| Compound | Symmetry | Case | Theory | Remark | ⁶⁹Ga quadrupole coupling constant [MHz] | Voronoi atomic spin population ρ [electrons] |
|---|---|---|---|---|---|---|
| beta-gallium oxide | C2/m | hafnium-oxygen pair (Hf_{Ga}–O_{i}), charge 0, spin 1/2, on the Ga site with 6 O at a mean 2.00 Å, about C1 symmetry, nucleus: Ga with 5 O at 1.86 to 2.00 Å, 2.0 Å from the atom with the most spin | PBEsol on HSE06 geometries | this charge is never the stable one | 20.6 | -0.006 |